Calculated properties

[PET-OMat-S (machine-learned potential)] Co₂NiIn₂ in R3m, no. 160 (remark: without LO-TO splitting): highest-frequency Γ mode without LO–TO splitting = 210 cm-1
[PET-OMat-S (machine-learned potential)] Ag₂ZnPbS₄ in I4̄, no. 82, (001) in-plane biaxial strain of -1.5% (remark: without LO-TO splitting): highest-frequency Γ mode without LO–TO splitting = 279 cm-1
[DFT-HSE06] Lu₆N₃S₂O in C2/m, no. 12 (remark: without LO-TO splitting): highest-frequency Γ mode without LO–TO splitting = 482 cm-1
[SOGGA] HgPbSn2S3Se in Pm (remark: without LO-TO splitting): highest-frequency Γ mode without LO–TO splitting = 241 cm-1
[DFT-HSE06] CoPt2Ni in P4/mmm (remark: doubtful: the run may have ended in a false, metastable or unconverged electronic or spin state; without LO-TO splitting): highest-frequency Γ mode without LO–TO splitting = 237 cm-1
[DFT-HSE06] LaRuGe₂ in R3̄m, no. 166 (remark: without LO-TO splitting): highest-frequency Γ mode without LO–TO splitting = 227 cm-1
[BEEF-vdW] KAcSeTe in R3m, no. 160 (remark: without LO-TO splitting): highest-frequency Γ mode without LO–TO splitting = 134 cm-1
[DFT-PBEsol] ordered Sc₀.₅Al₀.₅YN₂ in P2/m, no. 10 (remark: without LO-TO splitting): highest-frequency Γ mode without LO–TO splitting = 637 cm-1
[DFT-r2SCAN] Pd₂CuSn in I4/mmm, no. 139, (010) in-plane biaxial strain of -3% (remark: without LO-TO splitting): highest-frequency Γ mode without LO–TO splitting = 198 cm-1
[rVV10] ordered GaSn₀.₅Si₀.₅Se in R3m, no. 160 (remark: without LO-TO splitting): highest-frequency Γ mode without LO–TO splitting = 367 cm-1
[DFT-PBEsol] ordered CuGa₀.₅Al₀.₅O₂ in P3̄m1, no. 164 (remark: without LO-TO splitting): highest-frequency Γ mode without LO–TO splitting = 775 cm-1
[DFT-PBEsol] LaAu₂ZnAl₂ in P3̄m1, no. 164 (remark: without LO-TO splitting): highest-frequency Γ mode without LO–TO splitting = 295 cm-1